First-principles data

Q: What does DFT (PBEsol) give for polar orthorhombic (Pca21) ZrO2 with Ti on 12.5% of the cation sites ((111) film at -2% biaxial strain, one quasi-random Zr28Ti4O64 cell) (remark: not checked against measurements)?
A: The mean strain-clamped static permittivity, electronic plus ionic is 28.4, the ε⊥ (static, normal to the film plane, fixed strain) is 30.2, the mean electronic dielectric constant is 5.80, the static relative permittivity εr along the long axis a at constant strain is 24.4, the static dielectric tensor component ε22 at constant strain is 30.4 and the static dielectric tensor component ε33 at fixed strain, with 3 along the polar axis c is 30.4.